DFT results

Crystal, Symmetry, System, Method, Remark, Result
orthorhombic iron diarsenide, #58, "Mn on the Fe site, 1 in 8", DFT-PBEsol, -, calculated gap between filled and empty levels 0.000 eV
WMoSe4, P-6m2, "Sb substituting for W, 1 in 4", PBE+D3(BJ), doubtful: the cell isn't fully relaxed, calculated gap between filled and empty levels 0.000 eV
trigonal HgCd5Se5Te, #156, "neutral Te-on-Se antisite (site 5 of 5), 36-atom cell", DFT-PBE, -, calculated gap between filled and empty levels 0.000 eV
monoclinic Ti2BiLiO6, #6, "neutral O vacancy (next to 2 Ti), 30-atom cell", hybrid DFT (HSE06), -, calculated gap between filled and empty levels 2.282 eV
monoclinic V2NaO4, #10, -, PBEsol+U, -, calculated gap between filled and empty levels 0.000 eV
tetragonal B2PN, #115, "O on the N site, 1 in 8", DFT (r2SCAN), -, calculated gap between filled and empty levels 0.000 eV
In2ScAlO4, P-3m1, "neutral In-on-Sc antisite, 32-atom cell", DFT-PBE, -, calculated gap between filled and empty levels 0.000 eV
trigonal In6SbAs2P3, #157, -, DFT-PBE, -, calculated gap between filled and empty levels 0.000 eV
Hg4Se3Te, P3m1, "Bi substituting for Hg (site 1 of 4), 1 in 16", WC, -, calculated gap between filled and empty levels 0.000 eV
rhombohedral gallium antimonide, #160, "Si on the Ga site, under -1.5% of biaxial strain in the (111) plane, 1 in 16", DFT-PBE, -, calculated gap between filled and empty levels 0.000 eV
hexagonal MoW3S8, #187, "Ta on the W site (site 1 of 2), 16.7% Ta", DFT (r2SCAN), -, calculated gap between filled and empty levels 0.000 eV
rhombohedral ZnHgSeTe, #160, "In on the Hg site, 1 in 7", DFT (r2SCAN), -, calculated gap between filled and empty levels 0.000 eV
rhombohedral Ga2In2P3As, #160, "neutral In-on-As antisite, 32-atom cell", DFT-PBEsol, -, calculated gap between filled and empty levels 0.000 eV
rhombohedral germanium, #166, "substitutional Ga, under +1.6% of biaxial strain in the (111) plane, 6.25% Ga", DFT (LDA), -, calculated gap between filled and empty levels 0.000 eV
cubic Ca3CTe, #221, "As on the Te site, 12.5% As", revPBE+D3(BJ), -, calculated gap between filled and empty levels 0.000 eV
trigonal Hg2Cd4S3Se3, #156, "neutral Hg-on-Cd antisite (site 2 of 4), 36-atom cell", DFT-PBE, -, calculated gap between filled and empty levels 0.000 eV
ilmenite NiTiO3, R-3, "Fe substituting for Ni, 12.5% Fe", hybrid DFT (HSE06), not the ground state, calculated gap between filled and empty levels 1.922 eV; net spin moment of the cell 18 μB; largest spin moment on one atom 3.671 μB
monoclinic Y2GeSiO7, #8, "Cl on the O site (site 1 of 5), 1 in 21", HSE06@PBE, -, calculated gap between filled and empty levels 1.768 eV; net spin moment of the cell 1 μB; largest spin moment on one atom 0.192 μB
monoclinic Mo4SSe7, #8, "neutral Mo vacancy (site 3 of 4), 24-atom cell", HSE03, "doubtful: the step to a band edge, which was taken from another method's bands, may not hold here", calculated gap between filled and empty levels 0.000 eV
rhombohedral SnPbSSe, #160, "Sb on the Pb site, 1 in 7", DFT-PBEsol, -, calculated gap between filled and empty levels 0.000 eV
trigonal W2SSe3, #156, "neutral W vacancy (next to 6 Se), 24-atom cell", rVV10, "doubtful: the moment doesn't fit the electron count, so bands are partly filled on this k-mesh", calculated gap between filled and empty levels 0.000 eV
rhombohedral Bi2Pt2YGd, #160, "Lu on the Y site, 1 in 4", DFT-PBEsol, -, calculated gap between filled and empty levels 0.000 eV
rhombohedral AlGaIn2As4, #160, "neutral Ga-on-As antisite (next to 1 Al and 3 In), 32-atom cell", hybrid DFT (HSE06), -, calculated gap between filled and empty levels 0.000 eV
trigonal SnSi5C6, #156, "P on the C site (site 6 of 6), 16.7% P", LDA (VWN), -, calculated gap between filled and empty levels 0.000 eV
monoclinic MnMgSeTe, #6, "Ga on the Mn site, 1 in 8", hybrid DFT (HSE06), "doubtful: the moment doesn't fit the electron count, so bands are partly filled on this k-mesh", calculated gap between filled and empty levels 0.000 eV; net spin moment of the cell 5 μB; largest spin moment on one atom 4.459 μB
trigonal Bi5SbTe6, #156, "neutral Te vacancy (site 3 of 6), 36-atom cell", hybrid DFT (HSE06), -, calculated gap between filled and empty levels 0.037 eV
In7AlN8, Cm, -, DFT-PBEsol, -, calculated gap between filled and empty levels 0.122 eV
2H-copper indium oxide, #194, "neutral In vacancy, 32-atom cell", PBE0, -, calculated gap between filled and empty levels 0.000 eV; net spin moment of the cell 3 μB; largest spin moment on one atom 0.309 μB
In2GaSb2As, Cm, -, PBE+D4, -, calculated gap between filled and empty levels 0.000 eV
In3GaSe2S2, P3m1, "I substituting for S (site 1 of 2), 25% I", DFT (LDA), -, calculated gap between filled and empty levels 0.000 eV
trigonal MoWS4, #164, "neutral Mo vacancy, 48-atom cell", PBE+D3(BJ), "doubtful: the moment doesn't fit the electron count, so bands are partly filled on this k-mesh", calculated gap between filled and empty levels 0.000 eV
monoclinic Al5GaN6, #8, "C on the N site (site 2 of 6), 1 in 18", hybrid DFT (HSE06), doubtful, calculated gap between filled and empty levels 1.433 eV